{"compound": "C₁₀H₁₀ClCrNO₃", "space_group": "#2", "method": "r²SCAN+rVV10", "electron mass (at 2° from b) [m_e]": 26}
{"compound": "Rb3 S2 Te1", "space_group": "#189", "method": "r²SCAN+rVV10", "electron mass (along c) [m_e]": 0.071}
{"compound": "KCaMnCl5", "space_group": "C2/c", "method": "r²SCAN+U+rVV10", "electron mass (at 16° from the normal to the bc plane) [m_e]": 1.3, "electron mass (along b) [m_e]": 1.3, "electron mass (at 16° from c) [m_e]": 1.4}
{"compound": "C8H7FO2", "space_group": "P21/c", "method": "r²SCAN+rVV10", "electron mass (along a) [m_e]": 2.8, "electron mass (along b) [m_e]": 13}
{"compound": "Mn1 Nb1 O6 V1", "space_group": "#11", "method": "r²SCAN+U", "electron mass (along b) [m_e]": 3.4}
{"compound": "CaP6N12H4", "space_group": "Cmce", "method": "r2SCAN", "electron mass (along b) [m_e]": 0.50, "electron mass (along c) [m_e]": 0.80, "electron mass (along a) [m_e]": 1.2}
{"compound": "Cl3 Eu1 Fr1", "space_group": "#140", "method": "r²SCAN+rVV10", "electron mass (in the ab plane) [m_e]": 0.37, "electron mass (along c) [m_e]": 0.38}
{"compound": "As3 Ga1 O9", "space_group": "#9", "method": "r2SCAN", "electron mass (along b) [m_e]": 0.47, "electron mass (at 12° from a) [m_e]": 0.49, "electron mass (at 12° from the normal to the ab plane) [m_e]": 0.52}
{"compound": "Bi1 Na1 O3 Sr1", "space_group": "#11", "method": "r2SCAN", "electron mass (along b) [m_e]": 0.44, "electron mass (at 5° from the normal to the ab plane) [m_e]": 1.2, "electron mass (at 5° from a) [m_e]": 8.3}
{"compound": "cobalt(III) oxide", "space_group": "#60", "method": "r²SCAN+U", "electron mass (along c) [m_e]": 3.0, "electron mass (along a) [m_e]": 3.4, "electron mass (along b) [m_e]": 4.9}
{"compound": "Ca2CoSbO6", "space_group": "P21/c", "method": "r²SCAN+U", "electron mass (along b) [m_e]": 15, "electron mass (at 8° from a) [m_e]": 16, "electron mass (at 8° from the normal to the ab plane) [m_e]": 24}
{"compound": "Co1 K1 N3 Np1", "space_group": "#2", "method": "r2SCAN", "electron mass (along a) [m_e]": 0.47, "electron mass (at 2° from [01−1]) [m_e]": 2.8}
{"compound": "Hg1 Pu1 Rb1 S3", "space_group": "#63", "method": "r²SCAN+rVV10", "electron mass (along c) [m_e]": 2.1, "electron mass (along a) [m_e]": 6.8}
{"compound": "Ag1 Cl8 Na4 V1", "space_group": "#65", "method": "r²SCAN+U+rVV10", "electron mass (along a) [m_e]": 10, "electron mass (along c) [m_e]": 31}
{"compound": "Ge3SiO8", "space_group": "P3221", "method": "r2SCAN", "electron mass (in the ab plane) [m_e]": 0.49, "electron mass (along c) [m_e]": 0.44}
{"compound": "Bi1 F6 La1", "space_group": "#38", "method": "r2SCAN", "electron mass (along c) [m_e]": 0.81, "electron mass (along b) [m_e]": 0.85, "electron mass (along a) [m_e]": 6.0}